First-principles data

compound  space group  system  method  M_tot per cell [μB]  largest local spin magnetic moment μ_spin [μB]
Ta₂O₅  Pmmn  C dopant on an O site (site 3 of 3), 5% C substitution  r²SCAN+D3(BJ)-ATM  0.000  0.027